{"formula": "SnTiBr6", "sg": "C2/m", "xc": "rev-vdW-DF2", "formation energy per atom [eV per atom]": -1.26}
{"formula": "Pb2Te5", "sg": "C2/m", "xc": "r²SCAN", "formation energy per atom [eV per atom]": -0.17}
{"formula": "WMnFeGa", "sg": "P-42m", "xc": "MACE-MPA-0 (machine-learned potential)", "formation energy per atom [eV per atom]": -0.05}
{"formula": "Sn2SSe3", "sg": "C2/m", "case": "C2/m ordered phase, 46% dissimilar pairs", "xc": "SevenNet-l3i5+D3(BJ) (machine-learned potential)", "formation energy per atom [eV per atom]": -0.29}